- 4H-SiC (P63mc) with a substitutional Mn concentration of 3.0×10²¹/cm³ (6.25% of C lattice sites), periodic array of neutral dopants, site beside 4 Si (hexagonal), at the undoped r2SCAN lattice, site symmetry m, no spin-orbit coupling: LAK on r2SCAN geometries (remark: not checked against measurements; another form is close in energy, and other methods may prefer it) computed mean energy of the minority-spin Mn d level in the gap (above the valence band edge) 1.17 eV, computed bottom of the minority-spin Mn d level in the gap (above the valence band edge) -0.20 eV, computed top of the minority-spin Mn d level in the gap (above the valence band edge) 2.09 eV, filling of the minority-spin Mn d level in the gap 100 %, share on Mn of the minority-spin Mn d level in the gap 63 %